Calculated properties

| Formula | Symmetry | Case | Method | Remark | Result |
|---|---|---|---|---|---|
| HZO | #4 | Ti substitutional on Zr, atomically ordered alloy | HSE | this method missed its lab check on levels | emission bandwidth at 300 K for hole capture by a center of charge -1 0.70 eV |
| cubic zinc telluride | - | Si substitutional on Te | HSE | - | FWHM at 300 K of the luminescence from electron capture by a centre of charge -1 0.31 eV |
| GeSi₃ | #115 | Fe in an interstitial position, atomically ordered alloy | DD-RSH-CAM | a lower state may be missing; a charge may not be stable; this method missed its lab check on levels | FWHM at 300 K of the luminescence from electron capture by a centre of charge +2 0.16 eV |
| bixbyite dysprosia | - | N in an interstitial position | HSE | a lower state may be missing; this method missed its lab check on levels | emission bandwidth at 300 K for hole capture by a center of charge -1 0.82 eV |
| zinc-blende indium phosphide | #216 | Ag substitutional on In | DD-RSH-CAM | may be too deep | FWHM at 300 K of the luminescence from electron capture by a centre of charge -1 0.21 eV |
| boron nitride | #216 | Ru substitutional on B | DD-RSH-CAM | - | emission bandwidth at 300 K for hole capture by a center of charge 0 0.65 eV |
| ferroelectric lithium niobate | #161 | Cl substitutional on O | HSE | this method missed its lab check on levels | emission bandwidth at 300 K for hole capture by a center of charge 0 0.71 eV |
| boron carbide | #8 | Cr in an interstitial position | HSE | a lower state may be missing; this method missed its lab check on levels | FWHM at 300 K of the luminescence from electron capture by a centre of charge +2 0.33 eV |
| monoclinic gallium(III) oxide | - | Pd in an interstitial position | DD-RSH-CAM | a lower state may be missing; this method missed its lab check on levels | emission bandwidth at 300 K for hole capture by a center of charge +1 0.77 eV |
| fluorite calcium fluoride | - | Hf substitutional on Ca | HSE | - | emission bandwidth at 300 K for hole capture by a center of charge +1 0.80 eV |
| InAl₇N₈ | #8 | Gd substitutional on In, atomically ordered alloy | DD-RSH-CAM | - | FWHM at 300 K of the luminescence from electron capture by a centre of charge +1 0.60 eV |
| anatase titanium dioxide | - | Cl in an interstitial position | DD-RSH-CAM | a lower state may be missing; a charge may not be stable; this method missed its lab check on levels | emission bandwidth at 300 K for hole capture by a center of charge -1 0.78 eV |
| cubic aluminum arsenide | - | Zr substitutional on Al | HSE | this method missed its lab check on levels | emission bandwidth at 300 K for hole capture by a center of charge 0 0.21 eV |
| wurtzite aluminum nitride | - | Ag substitutional on Al | HSE | - | FWHM at 300 K of the luminescence from electron capture by a centre of charge -1 0.53 eV |
| tetragonal hafnia | - | Mo in an interstitial position | DD-RSH-CAM | a lower state may be missing; this method missed its lab check on levels | FWHM at 300 K of the luminescence from electron capture by a centre of charge +3 0.67 eV |
| aluminum antimonide | #216 | Ni in an interstitial position | DD-RSH-CAM | a lower state may be missing; a charge may not be stable; this method missed its lab check on levels | emission bandwidth at 300 K for hole capture by a center of charge 0 0.19 eV |
| ZrO2 | P42/nmc | Mo on Zr's site | DD-RSH-CAM | - | FWHM at 300 K of the luminescence from electron capture by a centre of charge +2 0.76 eV |
| alpha-Si3N4 | P31c | Re on Si's site, on the 6c site with 4 N neighbours at a mean 1.74 Å | HSE | - | emission bandwidth at 300 K for hole capture by a center of charge -1 0.62 eV |
| ZnInGaO4 | R3m | Pb on Zn's site | DD-RSH-CAM | a charge may not be stable | emission bandwidth at 300 K for hole capture by a center of charge +1 0.69 eV |
| 4H-silicon carbide | - | Au substitutional on C, Wyckoff 2b site, 4-fold coordinated by Si, mean neighbour distance 1.88 Å | DD-RSH-CAM | - | emission bandwidth at 300 K for hole capture by a center of charge +1 0.35 eV |
| hawleyite (cadmium sulphide) | - | Ta in an interstitial position | DD-RSH-CAM | a lower state may be missing; this method missed its lab check on levels | emission bandwidth at 300 K for hole capture by a center of charge +3 0.48 eV |
| diamond (carbon) | - | Ru in an interstitial position | DD-RSH-CAM | a lower state may be missing; not converged with the cell's size; this method missed its lab check on levels | FWHM at 300 K of the luminescence from electron capture by a centre of charge +1 0.28 eV |
| C-type yttria | - | K substitutional on Y, 8a site, CN = 6 (O), d_avg = 2.28 Å | DD-RSH-CAM | - | FWHM at 300 K of the luminescence from electron capture by a centre of charge -1 0.72 eV |
| ScAl₇N₈ | #8 | Mo in an interstitial position, atomically ordered alloy | HSE | a lower state may be missing; this method missed its lab check on levels | emission bandwidth at 300 K for hole capture by a center of charge +1 0.56 eV |